compound  symmetry  method  max. atomic spin moment ms [Bohr magnetons]
KCuMnS2  I-4m2  GGA-PBEsol  3.946